Simulation summary

formula; system; method; remark; E_ads − E_ads(clean surface), positive if weaker [eV]
N2O adsorbed on the Ru(0001) surface precovered with 9.8 × 10^14 O atoms/cm²; 1.02 nm² cell; r²SCAN+rVV10//rev-vdW-DF2; "the same calculation in rev-vdW-DF2 missed its lab check on clean surfaces; an adsorbed state may be short-lived"; 0.57
adsorbed O2 on Me-amd-precovered (2.5 nm⁻²) Ir(111); 1.61 nm² cell, Me-amd: N,N'-dimethylacetamidinate; optB88-vdW//rev-vdW-DF2; "the same calculation in rev-vdW-DF2 missed its lab check on clean surfaces; an adsorbed state may be short-lived; the clean surface's cell may differ in width"; -0.36
atomic H adsorbed on Al-terminated θ-CuAl2(001) precovered with 2.2 Me-amd per nm²; 1.83 nm² cell, Me-amd: N,N'-dimethylacetamidinate; optB88-vdW//rev-vdW-DF2; "the same calculation in rev-vdW-DF2 missed its lab check on clean surfaces; the layer has a lower arrangement that the search missed; the clean surface's cell may differ in width"; -0.19
SiH3 adsorbed on Si-terminated CoSi2(111) precovered with 2.7 Me-amd per nm²; 1.49 nm² cell, Me-amd: N,N'-dimethylacetamidinate; r²SCAN+rVV10//rev-vdW-DF2; "the same calculation in rev-vdW-DF2 missed its lab check on clean surfaces; the layer has a lower arrangement that the search missed; the clean surface's cell may differ in width"; -0.07
AlH3(N(CH3)3) adsorbed on Rh(111) precovered with 2.5 Me-amd per nm²; 1.57 nm² cell, Me-amd: N,N'-dimethylacetamidinate; optB88-vdW//rev-vdW-DF2; "the same calculation in rev-vdW-DF2 missed its lab check on clean surfaces; it may split as it lands; the clean surface's cell may differ in width"; 0.71
Al(C2H5)3 adsorbed on Al/Sc-terminated Al3Sc(111) precovered with 6.9 Br per nm²; 1.16 nm² cell; RPBE//rev-vdW-DF2; "the same calculation in rev-vdW-DF2 missed its lab check on clean surfaces; it binds differently on the clean surface"; 0.41